4H-SiC(0001) with all other sites capped by H, reaction SiH2(g) + CH3* → CH2(SiH3)* (insertion in a surface bond) at a surface Si atom, H on an adjacent Si, 0.98 nm² surface cell
functional: HSE06-D3(BJ)//r2SCAN+rVV10
remark: not checked against measurements
ΔE‡ (from the adsorbed state): 0.86 eV
Ea,rev: 2.98 eV

clean Cu(111), surface Cu atom (bonded to 9 Cu, and to Ti of the adsorbate; level with the adsorbate-free surface's top heavy atom; one of 3 alike) beside the adsorbed product of the step Ti(NMe2)4 → Ti(NMe2)3* + NMe2*, surface coverage 1.14 nm⁻²
functional: r2SCAN+rVV10
remark: the product may have lower forms
minimum Cu–Cu bond length: 2.45 angstrom
longest Cu-Cu bond distance: 2.56 angstrom
Cu–Ti bond length to the adsorbate: 3.07 angstrom

the reaction SiClI2* → SiI2* + Cl* on Si-terminated hexagonal MoSi2(10-11)
functional: harmonic transition-state theory on optB88-vdW//rev-vdW-DF2
remark: the same calculation in rev-vdW-DF2 missed its lab check on barriers; the surface itself rearranges
log10 of the forward rate coefficient in s⁻¹ at 200 °C: 7.5
log10 of the forward rate coefficient in s⁻¹ at 300 °C: 8.5
log10 of the forward rate coefficient in s⁻¹ at 400 °C: 9.1
log10 of the reverse reaction rate per site in s⁻¹ at unit coverages and 300 °C: 2.5

amorphous form of InGaZnO4, Ga atom (bonded to 4 O; 3.08 Å from the defect) at interstitial H (charge +1; as a hydroxyl; nearest metals Ga at 2.4 Å, Zn at 2.4 Å, Zn at 2.5 Å, Zn at 2.8 Å and Ga at 2.9 Å)
functional: LAK on r2SCAN geometries
remark: such values missed their lab check; a learned potential made the glass
⁷¹Ga QCC (C_Q): 17.2 MHz